Within r2SCAN, an O atom (bonded to 2 Ga and 2 Zn; 3.55 Å from the defect) at an O vacancy holding one H (charge -1; as H on metal; the missing O was bonded to 2 In and 1 Ga; nearest metals Ga at 1.8 Å, In at 1.8 Å, In at 2.0 Å, Ga at 3.2 Å and Ga at 3.2 Å) in amorphous In-Ga-Zn oxide (In:Ga:Zn = 1:3:2) (remark: such values missed their lab check; a learned potential made the glass; it may ionize in a larger cell; metals trap two of the electrons, and in HSE06 such forms are almost never as stable as charge +1) is found to have a quadrupole coupling C_Q of ¹⁷O of -2.10 MHz and a field-gradient asymmetry η of 0.45.